Rb<sub>2</sub>PdH<sub>2</sub> (I4/mmm, tetragonal) by GW (G₀W₀@r2SCAN) → calculated band gap 2.0 eV
VMoC (P3m1), (11-20) surface, 7.4 Å film by HSEsol → calculated band gap 0.0 eV; vs measured: bulk VMoC (hexagonal): band gap 0 eV (a metal, no gap)
Ca<sub>2</sub>PdH<sub>4</sub> (I4/mmm, tetragonal), (100) facet, 8.8 Å thick film by vdW-DF-cx → calculated band gap 0.0 eV
MoCoGa (I4mm, tetragonal) by PBEsol+DMFT → calculated band gap 0.0 eV
Cd3HgS2Te2 (P3m1), (11-20) surface, 10.9 Å film by HSE06 → calculated band gap 1.7 eV
Ca<sub>3</sub>Pd (Pnma, orthorhombic) by r2SCAN → calculated band gap 0.0 eV
beta-DyH<sub>2</sub> by LDA → calculated band gap 0.0 eV
CaRu<sub>2</sub>O<sub>6</sub> (P-31m, trigonal) by r2SCAN → calculated band gap 0.0 eV
tetragonal FeMoO4Cl (P4/nmm) by PBEsol+SOC (remark: not the ground state) → calculated band gap 0.3 eV
GdAg<sub>2</sub> (I4/mmm, tetragonal), (001) facet, 13.9 Å thick film by HSE06 → calculated band gap 0.0 eV
ZrAuCu, (100) film, about 8 Å thick, with Ti for the outermost Au by HSE06 → calculated band gap 0.0 eV
ScZr8 (I4/mmm), (001) surface, 6.6 Å film by HSE06 → calculated band gap 0.0 eV